{"formula": "gas-phase dissociation SiF2(NEt2) → SiF(NEt2) + F", "xc": "B2GP-PLYP-D3(BJ)//ωB97X-D3(BJ)", "remark": "not checked against measurements", "BDE at 0 K [eV]": 4.50}
{"formula": "unimolecular gas-phase decomposition of TiCl₂(OH)₂ to TiCl₂(OH) + OH", "xc": "B2GP-PLYP-D3(BJ)//ωB97X-D3(BJ)", "remark": "not checked against measurements", "BDE at 0 K [eV]": 4.47}
{"formula": "gas-phase dissociation PH2(NMe2) → PH2 + NMe2", "xc": "PBE0-D3(BJ)//ωB97X-D3(BJ)", "remark": "not checked against measurements", "BDE at 0 K [eV]": 2.67}
{"formula": "the gas-phase dissociation Cr(OH) → Cr + OH", "xc": "B2GP-PLYP-D3(BJ)//ωB97X-D3(BJ)", "remark": "not checked against measurements", "BDE at 0 K [eV]": 3.54}
{"formula": "gas-phase dissociation BMe(NH2) → B(NH2) + CH3", "xc": "B2GP-PLYP-D3(BJ)//ωB97X-D3(BJ)", "remark": "not checked against measurements", "BDE at 0 K [eV]": 2.97}
{"formula": "the gas-phase dissociation SiH3(OCH2CF3) → SiH2(OCH2CF3) + H", "xc": "ωB97M-V//ωB97X-D3(BJ)", "remark": "not checked against measurements", "BDE at 0 K [eV]": 3.95}
{"formula": "removal of one fluorine atom from an isolated MoF₅ molecule to leave MoF₄", "xc": "ωB97M-V//ωB97X-D3(BJ)", "remark": "not checked against measurements", "BDE at 0 K [eV]": 3.95}
{"formula": "the gas-phase dissociation VCl3(NMe2) → VCl2(NMe2) + Cl", "xc": "r2SCAN-D4//ωB97X-D3(BJ)", "remark": "not checked against measurements", "BDE at 0 K [eV]": 3.81}
{"formula": "the gas-phase dissociation MoOCl(OH) → MoO(OH) + Cl", "xc": "CCSD(T)//ωB97X-D3(BJ)", "remark": "not checked against measurements; some of this molecule's thresholds have a large triples correction", "BDE at 0 K [eV]": 4.27}
{"formula": "gas-phase dissociation RhCp(CO)(CNMe) → RhCp(CO) + CNMe", "case": "CNMe: methyl isocyanide", "xc": "ωB97M-V//ωB97X-D3(BJ)", "remark": "not checked against measurements; a ground state's spin is unsure", "BDE at 0 K [eV]": 2.20}
{"formula": "the gas-phase dissociation SnMe3(CH2SiMe3) → SnMe3 + CH2SiMe3", "xc": "B2GP-PLYP-D3(BJ)//ωB97X-D3(BJ)", "remark": "not checked against measurements", "BDE at 0 K [eV]": 3.04}
{"formula": "the gas-phase dissociation SF5Br → SF4Br + F", "xc": "B2GP-PLYP-D3(BJ)//ωB97X-D3(BJ)", "remark": "not checked against measurements; a species has a lower, rearranged form", "BDE at 0 K [eV]": 4.16}
{"formula": "removal of one hydrogen atom from an isolated NH₂Cl molecule to leave NHCl", "xc": "CCSD(T)//ωB97X-D3(BJ)", "remark": "not checked against measurements", "BDE at 0 K [eV]": 3.88}
{"formula": "removal of one fluorine atom from an isolated SbFBr molecule to leave SbBr", "xc": "r2SCAN-D4//ωB97X-D3(BJ)", "remark": "not checked against measurements", "BDE at 0 K [eV]": 4.34}
{"formula": "removal of one fluorine atom from an isolated WO₂F molecule to leave WO₂", "xc": "PBE0-D3(BJ)//ωB97X-D3(BJ)", "remark": "not checked against measurements", "BDE at 0 K [eV]": 6.19}
{"formula": "NH → N + H (gas phase)", "xc": "B2GP-PLYP-D3(BJ)//ωB97X-D3(BJ)", "remark": "not checked against measurements", "BDE at 0 K [eV]": 3.35}
{"formula": "gas-phase dissociation AlCl(NEt2) → Al(NEt2) + Cl", "xc": "PBE0-D3(BJ)//ωB97X-D3(BJ)", "remark": "not checked against measurements", "BDE at 0 K [eV]": 3.43}
{"formula": "the gas-phase dissociation GeCl3I → GeCl3 + I", "xc": "B2GP-PLYP-D3(BJ)//ωB97X-D3(BJ)", "remark": "not checked against measurements", "BDE at 0 K [eV]": 2.57}
{"formula": "unimolecular gas-phase decomposition of TiF₃(NH₂) to TiF₃ + NH₂", "xc": "CCSD(T)//ωB97X-D3(BJ)", "remark": "not checked against measurements", "BDE at 0 K [eV]": 3.62}
{"formula": "gas-phase dissociation SiMe3(NHSiMe3) → SiMe2(NHSiMe3) + CH3", "xc": "B2GP-PLYP-D3(BJ)//ωB97X-D3(BJ)", "remark": "not checked against measurements", "BDE at 0 K [eV]": 3.84}
{"formula": "the gas-phase dissociation Mo(O)Et → MoO + C2H5", "xc": "ωB97M-V//ωB97X-D3(BJ)", "remark": "not checked against measurements", "BDE at 0 K [eV]": 2.70}
{"formula": "the gas-phase dissociation Si3H8 → Si2H5 + SiH3", "xc": "PBE0-D3(BJ)//ωB97X-D3(BJ)", "remark": "not checked against measurements", "BDE at 0 K [eV]": 3.11}
{"formula": "removal of one chlorine atom from an isolated MoOCl₂ molecule to leave MoOCl", "xc": "CCSD(T)//ωB97X-D3(BJ)", "remark": "not checked against measurements; some of this molecule's thresholds have a large triples correction", "BDE at 0 K [eV]": 4.35}
{"formula": "PtH → Pt + H (gas phase)", "xc": "CCSD(T)//ωB97X-D3(BJ)", "remark": "not checked against measurements; a ground state's spin is unsure", "BDE at 0 K [eV]": 3.48}